Calculated properties

elemental silicon-I, carbon–tin defect pair (C_i–Sn_Si), global-minimum configuration found for each charge state; DD-r2SCAN; relaxation volume (charge -1, Fermi level at the valence band top) 18.2 Å³; relaxation volume (charge -1, Fermi level at the conduction band bottom) 20.9 Å³; slope of the formation energy with tensile biaxial strain in the (001) plane (charge -1, Fermi level at the valence band top, minimum over orientations) -240 meV/%; slope of the formation energy with tensile biaxial strain in the (001) plane (charge -1, Fermi level at the valence band top, maximum over orientations) 53 meV/%; slope of the formation energy with tensile strain under uniaxial stress along [110] (charge -1, Fermi level at the valence band top, minimum over orientations) -125 meV/%; slope of the formation energy with tensile strain under uniaxial stress along [110] (charge -1, Fermi level at the valence band top, maximum over orientations) 68 meV/%
Si_Al at the (101)[010] symmetric tilt grain boundary in θ-CuAl2, one segregated atom for every 0.92 nm² of boundary; r²SCAN (remark: not checked against measurements; a lower structure of the clean boundary exists); segregation energy from a substitutional site in bulk CuAl2 (negative if bound) (most stable site) -0.06 eV
Rh(111) surface, no adsorbates or surface termination groups, reaction TiCl3* → TiCl2* + Cl* (further dissociation; following TiCl4 → TiCl3* + Cl*; the grafted Ti is bonded to three Rh of the surface), periodic surface cell, 0.99 nm²; transition-state theory on rev-vdW-DF2//r2SCAN+rVV10 (remark: not checked against measurements; its electronic state is in doubt; r2SCAN+rVV10's magnetism here may be an artefact); log10 of the rate constant of crossing the barrier in s⁻¹ (100 °C) 10.2; log10 of the rate constant of crossing the barrier in s⁻¹ (200 °C) 10.6; log10 of the rate constant of crossing the barrier in s⁻¹ (300 °C) 10.9; log10 of the rate constant of crossing the barrier in s⁻¹ (400 °C) 11.0
α-gallium(III) nitride, fluorine–vacancy defect pair (F_i–V_Ga), charge +1, spin 3/2, about C3v symmetry, nucleus: Ga with 4 N at 1.93 to 1.94 Å, 1.93 Å from the atom with the most spin, mean of 3 alike; r2SCAN on HSE06 geometries (remark: a state with opposed spins is lower; the ground state is unsure); quadrupole coupling eQVzz/h of ⁶⁹Ga 10.4 MHz; net spin on the atom (in its Voronoi cell) -0.003 electrons
gas-phase silylation Ta((CH3)3CN)(N(CH3)2)3 + SiH4 → Ta((CH3)3CN)(N(CH3)2)2(SiH3) + HN(CH3)2; PW6B95-D3(BJ)//ωB97X-D3(BJ) (remark: not checked against measurements); reaction enthalpy at 298 K 76.6 kJ/mol
CH3CH2CH2C_ad → CH3CH2CHC_ad + H_ad on TiSi2(021) (C49 phase, Si termination, axes b > c > a); optB88-vdW//rev-vdW-DF2 (remark: the same calculation in rev-vdW-DF2 missed its lab check); activation barrier from the adsorbed reactant 1.03 eV
In2O3 (cubic, Ia-3) with a substitutional Tl content of 9.5×10²⁰/cm³ (3.12% of In lattice sites), neutral dopants periodically arranged on sites of symmetry 2 with 6-fold oxygen coordination, undoped lattice constants from r2SCAN, SOC omitted; r²SCAN (remark: the same calculation in HSE06 missed its lab check; another form is close in energy, and other methods may prefer it; other states lie between the host-like edges); calculated change in the band gap on doping (between the host-like band edges) -0.075 eV
carbon in Fd-3m, hydrogen–nitrogen defect pair (H_i–N_C), global-minimum configuration found for each charge state; HSE; transition level above the valence band top at a hydrostatic volume change of -1.5% (+1/0) 0.821 eV; transition level above the valence band top at a hydrostatic volume change of +1.5% (+1/0) 0.811 eV; transition level above the valence band top at -2% biaxial strain in the (001) plane in the most favourable orientation (+1/0) 0.679 eV; transition level above the valence band top at +2% biaxial strain in the (001) plane in the most favourable orientation (+1/0) 0.547 eV; transition level above the valence band top at -1% strain under uniaxial stress along [110] in the most favourable orientation (+1/0) 0.737 eV; transition level above the valence band top at +1% strain under uniaxial stress along [110] in the most favourable orientation (+1/0) 0.718 eV